crystal & space group & measured & functional & bulk modulus K [GPa] \\
\hline
AlBeLa2GeSi & No. 186 & - & r2SCAN meta-GGA & 81 \\
Co4Cr2P3 & No. 174 & - & r2SCAN meta-GGA & 195 \\
α-quartz SiO2 & No. 154 & bulk modulus 36 GPa (quartz, 298 K) & GGA-PBEsol & 32 \\
Pd3Ni2 & No. 129 & - & r2SCAN meta-GGA & 193 \\
Be8SiC5 & No. 115 & - & r2SCAN meta-GGA & 210 \\
RhLi8S6 & No. 148 & - & r2SCAN meta-GGA & 51 \\
InAuZn2O4 & No. 166 & - & r2SCAN meta-GGA & 145 \\
Li2Sc3AsS4 & R-3m & - & r2SCAN meta-GGA & 62 \\
Fe2AlC & P63/mmc & - & r2SCAN meta-GGA & 186 \\
PdFeSb4 & No. 10 & - & r²SCAN+rVV10 & 90 \\
Mn4N3 & No. 139 & - & r2SCAN meta-GGA & 141 \\
MnMo2B4 & No. 71 & - & r2SCAN meta-GGA & 261 \\